## As3Ga7P4 (#160)
r2SCAN results
D_calc: 4.664 g/cm3
⟨d_NN⟩: 2.384 Å
lattice constant a: 3.918 Å
c-axis lattice parameter: 67.21 Å
⟨d⟩ from the Ga site to its 4 NNs: 2.400 Å